Calculated properties

1. hexagonal Ti<sub>5</sub>Ge<sub>3</sub>O in P6<sub>3</sub>/mcm: r²SCAN compliances at 0 K (S11 + S12) 2.64 1/TPa, compliances at 0 K (S13) -0.70 1/TPa, compliances at 0 K (S33) 3.89 1/TPa